At the r2SCAN meta-GGA level, an O atom (bonded to 1 In, 2 Ga and 1 Zn; 3.27 Å from the defect) at interstitial H (charge -1; as H on metal; nearest metals Ga at 1.5 Å, Zn at 2.7 Å, Ga at 2.8 Å, Ga at 3.0 Å and In at 3.0 Å) in a-InGaZnO4 at a low density of 5.24 g/cm³ (remark: such values missed their lab check; a learned potential made the glass; usually not the lowest form at this charge) shows a NQCC C_Q for ¹⁷O of 4.64 MHz and an electric-field-gradient (EFG) asymmetry η of 0.55.